Calculated properties

compound  system  method  remark  result
layered hexagonal (held flat) AlN with Li on 12.5% of the cation sites and Si on 25% of the cation sites  stress-free, one quasi-random Al30Si12Li6N48 cell  r2SCAN+rVV10  the same calculation in HSE06 missed its lab check  computed band gap (counting any defect levels) 3.0 eV
monoclinic gallium sesquioxide  Ca_Ga-Li_Ga, charge 0, spin 1/2, on the Ga site with 4 O at a mean 1.84 Å and the Ga site with 6 O at a mean 2.00 Å, about C1 symmetry, nucleus: O with 1 O at 1.31 Å, 1 Li at 1.92 Å and 1 Ga at 2.00 Å, 1.31 Å from the atom with the most spin  DFT-HSE06  -  isotropic ¹⁷O hyperfine coupling a -40.9 MHz; axial ¹⁷O hyperfine coupling b (A∥ = a + 2b) -76.7 MHz; quadrupole coupling eQVzz/h of ¹⁷O -14.3 MHz; field-gradient asymmetry η 0.74; net spin on the atom (in its Voronoi cell) 0.425 electrons; net s spin on the atom (in its PAW sphere) 0.008 electrons
the reaction Ru(Me-amd)2(CO)2* → Ru(CH3NC(CH3)NCH2)(Me-amd)(CO)2* + H* on Ru(0001) precovered with 15.7 Zn per nm²  1.59 nm² cell, Me-amd: N,N'-dimethylacetamidinate  harmonic transition-state theory on rev-vdW-DF2  this method missed its lab check on clean surfaces' barriers; may be too fast, as any rise to the separated fragments isn't counted  log10 of the forward rate constant in s⁻¹ (200 °C) 0.2; log10 of the forward rate constant in s⁻¹ (300 °C) 2.3; log10 of the forward rate constant in s⁻¹ (400 °C) 3.8; log10 of the reaction probability per collision from the gas (300 °C) -11.8
polar orthorhombic (Pca21) HfO2 with Si on 3.12% of the cation sites and Ce on 3.12% of the cation sites  stress-free, one quasi-random Hf30SiCeO64 cell, single domain, axis 1 the long one and 3 along the polarization as counted from fluorite  DFT-HSE06  not checked against measurements  piezoelectric constant e33 -1.44 C/m²; piezoelectric constant e31 -2.16 C/m²; piezoelectric constant e32 -1.28 C/m²; piezoelectric constant e15 -0.42 C/m²; piezoelectric constant e24 1.31 C/m²
amorphous In-Zn-O with In:Zn = 1:2  Zn atom (bonded to 3 O at 1.89 to 1.93 Å), defect-free, quenched sample 7  r2SCAN with semicore states  such values missed their lab check; a learned potential made the glass  quadrupole coupling C_Q of ⁶⁷Zn 53.4 MHz
V_O–H complex near the a-ZrO₂/a-Al₂O₃ interface  0.1 Å into the amorphous Al2O3 from interface 1  DFT-HSE06  one site in one model  net spin moment (charge state +1) 0.00 μB; length of the H atom's shortest bond, to Al (charge state +1) 1.746 Å; intrinsic atomic orbital (IAO) charge of the H atom (charge state +1) -0.31 e
a single Al adatom on Ti(0001) under 1.5% of biaxial tension  -  DFT-PBEsol  -  distance to the nearest Ti atom (at its lowest site) 2.64 Å; height above the clean surface's outermost atom (at its lowest site) 1.96 Å; magnitude of its Hirshfeld spin moment (at its lowest site) 0.01 μB
bare MgO(100) surface  ordered monolayer of the alcohol C18H38O (R-OH → RO* + H*, R = octadecyl, H* on a surface anion), 4.55 molecules per nm², 2 per cell  optB88-vdW on rev-vdW-DF2 geometries  not checked against measurements; protons moved, so the layer isn't quite the equation's product  reaction energy per molecule (from the uncoated surface and the gas, negative if favourable) -2.96 eV